Computed values

a 3-atom Mn cluster on Si(111), with one CH3 on each top Si atom, lowest heaped or upright form by r2SCAN+rVV10 (remark: the heaped form may be barely stable, or a saddle) → closest Mn···Mn contact within the cluster 2.78 Å, d_min(H_surf) 3.06 Å, sum of the Bader charges of the cluster atoms 0.08 e, net Hirshfeld spin moment of the cluster 14.8 μ_B, adhesion energy relative to the free cluster frozen in its supported geometry (positive = bound) 0.29 eV
Mn 4-atom cluster supported on TiN(111) with a complete O layer occupying the next layer of N sites, lowest-energy 2D structure, lying flat by r2SCAN+rVV10 (remark: an idealized termination) → closest Mn···Mn contact within the cluster 2.93 Å, d_min(O_surf) 2.08 Å, sum of the Bader charges of the cluster atoms 3.62 e, net Hirshfeld spin moment of the cluster 0.6 μ_B, adhesion energy relative to the free cluster frozen in its supported geometry (positive = bound) 7.65 eV